DFT results

the dissociation of Al(N(CH₃)₂)(Me-amd)* into Al(Me-amd)* and N(CH₃)₂* on Al/Ni-terminated NiAl(110) (Me-amd: N,N'-dimethylacetamidinate) was studied in rev-vdW-DF2, where its transition-state Al–N bond length for the bond being broken equals 4.08 Å, its ν_imag of the transition state (magnitude, slab frozen) equals 19 cm⁻¹, its transition-state net Bader charge of the adsorbate equals 0.28 e and its zero-point energy correction to the forward activation energy equals -0.06 eV.
Within rev-vdW-DF2, the reaction Al(N(CH3)2)I* → AlI* + N(CH3)2* on Al-terminated Al3Ti(110) is found to have a transition-state Al–N bond length for the bond being broken of 3.08 Å, a ν_imag of the transition state (magnitude, slab frozen) of 135 cm⁻¹, a transition-state net Bader charge of the adsorbate of -1.00 e and a zero-point energy correction to the forward activation energy of -0.04 eV.
Within rev-vdW-DF2, the reaction Al(Me-amd)Cl* → AlCl* + Me-amd* on Al-terminated θ-CuAl2(001) (Me-amd: N,N'-dimethylacetamidinate) (remark: the saddle has no imaginary mode on a rigid slab) is found to have a transition-state Al–N bond length for the bond being broken of 2.88 Å and a zero-point energy correction to the forward activation energy of 0.00 eV.
Within rev-vdW-DF2, the reaction AlH3(N(CH3)3)* → AlH3* + N(CH3)3* on Al-terminated γ-TiAl(110) is found to have a transition-state Al–N bond length for the bond being broken of 3.24 Å, a ν_imag of the transition state (magnitude, slab frozen) of 33 cm⁻¹, a transition-state net Bader charge of the adsorbate of -1.28 e and a zero-point energy correction to the forward activation energy of -0.08 eV.
Within rev-vdW-DF2, the Mo(110) surface reaction AlH₃(N(CH₃)₃) → AlH₃ + N(CH₃)₃ (all species adsorbed) (remark: the barrier may be too low, as DFT didn't follow the whole path; it probably has a faster way to split) is found to have a transition-state Al–N bond length for the bond being broken of 3.16 Å, a ν_imag of the transition state (magnitude, slab frozen) of 49 cm⁻¹, a transition-state net Bader charge of the adsorbate of -0.14 e and a zero-point energy correction to the forward activation energy of -0.10 eV.
Within rev-vdW-DF2, AlH–N(CH₃)₃ bond cleavage in adsorbed AlH(N(CH₃)₃), leaving AlH* and N(CH₃)₃*, on the Al/Sc-terminated (111) surface of Al₃Sc is found to have a transition-state Al–N bond length for the bond being broken of 3.19 Å, a ν_imag of the transition state (magnitude, slab frozen) of 75 cm⁻¹ and a zero-point energy correction to the forward activation energy of -0.07 eV.
the reaction Al(N(CH3)2)(EtCp)* → Al(EtCp)* + N(CH3)2* on Al/Ir-terminated IrAl(110) was studied in rev-vdW-DF2 (remark: the barrier may be far too high, as the path may not begin at the reactant's lowest pose), where its transition-state Al–N bond length for the bond being broken equals 2.78 Å, its ν_imag of the transition state (magnitude, slab frozen) equals 147 cm⁻¹, its transition-state net Bader charge of the adsorbate equals 0.51 e and its zero-point energy correction to the forward activation energy equals 0.02 eV.
the Ir(111) surface reaction AlH₂(N(CH₃)₃) → AlH₂ + N(CH₃)₃ (all species adsorbed) was studied in rev-vdW-DF2, where its transition-state Al–N bond length for the bond being broken equals 3.37 Å, its ν_imag of the transition state (magnitude, slab frozen) equals 75 cm⁻¹, its transition-state net Bader charge of the adsorbate equals 1.11 e and its zero-point energy correction to the forward activation energy equals -0.11 eV.
the reaction Al(iPr-amd)(C2H5)* → Al(C2H5)* + iPr-amd* on Al/Co-terminated CoAl(110) (iPr-amd: N,N'-diisopropylacetamidinate) was studied in rev-vdW-DF2, where its transition-state Al–N bond length for the bond being broken equals 2.47 Å, its ν_imag of the transition state (magnitude, slab frozen) equals 48 cm⁻¹, its transition-state net Bader charge of the adsorbate equals -0.17 e and its zero-point energy correction to the forward activation energy equals -0.03 eV.
Al(N(CH₃)₂)2Br* → Al(N(CH₃)₂)Br* + N(CH₃)₂* on the Al-terminated Al₃Ta(110) surface was studied in rev-vdW-DF2, where its transition-state Al–N bond length for the bond being broken equals 2.88 Å, its ν_imag of the transition state (magnitude, slab frozen) equals 177 cm⁻¹, its transition-state net Bader charge of the adsorbate equals -1.20 e and its zero-point energy correction to the forward activation energy equals -0.04 eV.
Within rev-vdW-DF2, Al(N(CH₃)₂)Cl* → AlCl* + N(CH₃)₂* on the Al/Rh-terminated RhAl(110) surface is found to have a transition-state Al–N bond length for the bond being broken of 2.67 Å, a ν_imag of the transition state (magnitude, slab frozen) of 160 cm⁻¹, a transition-state net Bader charge of the adsorbate of 0.30 e and a zero-point energy correction to the forward activation energy of -0.04 eV.
the surface reaction Al(N(CH₃)₂)3Cl(ads) → Al(N(CH₃)₂)2Cl(ads) + N(CH₃)₂(ads) on aluminum-terminated RuAl(100) was studied in rev-vdW-DF2, where its transition-state Al–N bond length for the bond being broken equals 2.93 Å, its ν_imag of the transition state (magnitude, slab frozen) equals 34 cm⁻¹, its transition-state net Bader charge of the adsorbate equals -1.54 e and its zero-point energy correction to the forward activation energy equals -0.07 eV.
the Co(0001) surface reaction AlH(N(CH₃)₃) → AlH + N(CH₃)₃ (all species adsorbed) was studied in rev-vdW-DF2, where its transition-state Al–N bond length for the bond being broken equals 3.41 Å, its ν_imag of the transition state (magnitude, slab frozen) equals 56 cm⁻¹, its transition-state net Bader charge of the adsorbate equals 0.94 e and its zero-point energy correction to the forward activation energy equals -0.06 eV.
Within rev-vdW-DF2, the reaction AlH(iPr-amd)* → AlH* + iPr-amd* on Cu(111) (iPr-amd: N,N'-diisopropylacetamidinate) (remark: DFT didn't follow the whole path) is found to have a transition-state Al–N bond length for the bond being broken of 3.53 Å, a ν_imag of the transition state (magnitude, slab frozen) of 37 cm⁻¹, a transition-state net Bader charge of the adsorbate of 0.42 e and a zero-point energy correction to the forward activation energy of -0.04 eV.